First-principles data

The (111) surface plane of L12 DyAl$_{3}$ (thickness t = 9.7 Å) was studied in r²SCAN, where its work function φ equals 3.72 eV.

Within PBEsol, the (010) surface of Pb4SnSSe4 (C2/m) (6.4 Å film) is found to have a work function φ of 4.02 eV.

Within r²SCAN, the (100) surface plane of V$_{7}$Sn (I4/mmm, No. 139) (thickness t = 8.5 Å) is found to have a work function φ of 4.57 eV.

The (110) surface of Y5Pd4In (P4/mmm) (7.4 Å film) was studied in HSE06, where its work function φ equals 3.33 eV.

Within LDA, the (110) surface of Ir2ZnAl (Fm-3m) (6.3 Å film) is found to have a work function φ of 5.28 eV.

Within LDA, the (110) surface plane of TaMoNiAl (F$\bar{4}$3m, No. 216) (thickness t = 8.7 Å) is found to have a work function φ of 4.42 eV.

The (001) surface of Nb3WMo2 (Imma) (13.6 Å film) was studied in PBEsol, where its work function φ equals 4.65 eV.

The (110) surface plane of MgZrPtPd (F$\bar{4}$3m, No. 216) (thickness t = 13.7 Å) was studied in rMS-RPBEl, where its work function φ equals 3.78 eV.

The (010) surface plane of PdAu$_{4}$Al (Amm2, No. 38) (thickness t = 6.0 Å) was studied in r²SCAN (remark: doubtful), where its work function φ equals 4.75 eV.

A (10-10) film of TaPd3 (about 14 Å thick ({10-10} on the underlying hexagonal axes)) was studied in WC, where its work function φ equals 4.77 eV.

The (010) surface plane of TaNbGe$_{4}$ (C2/m, No. 12) (thickness t = 10.1 Å) was studied in HSE06, where its work function φ equals 4.54 eV.

The (10$\bar{1}$1) surface plane of PtCu$_{6}$ (R$\bar{3}$, No. 148) (thickness t = 12.9 Å) was studied in HSEsol, where its work function φ equals 4.39 eV.

A 2D sheet of TaS$_{5}$ (P2$_{1}$/m, No. 11) (2L) was studied in mBEEF (remark: doubtful), where its work function φ equals 5.16 eV.

Within r²SCAN, the (110) surface plane of Fe$_{2}$Ni$_{5}$ (C2/c, No. 15) (thickness t = 8.0 Å) is found to have a work function φ of 4.53 eV.

Within r2SCAN+rVV10, the (001) surface plane of MnFeB$_{3}$ (Cmcm, No. 63) (thickness t = 10.3 Å) is found to have a work function φ of 5.23 eV.

Within SCAN+rVV10, the (110) surface plane of TaPt (P4/nmm, No. 129) (thickness t = 9.4 Å) is found to have a work function φ of 4.89 eV.